| formula | space group | method | calculated Eg^dir [eV] | hole effective mass (harmonic mean over directions) [mₑ] |
|---|---|---|---|---|
| MgZnSn2As4 | I-4 | HSE06 | 0.944 | 0.170 |